First-principles data

Calculations on a Zn atom (bonded to 5 O; 2.40 Å from the defect) at interstitial H (charge +1; as a hydroxyl; nearest metals Zn at 2.2 Å, Zn at 2.4 Å, Zn at 2.7 Å, In at 2.7 Å and In at 2.9 Å) in amorphous InGaZnO4 with LAK on r2SCAN geometries (remark: such values missed their lab check; a learned potential made the glass) yield a QCC C_Q for Zn-67 of 21.2 MHz.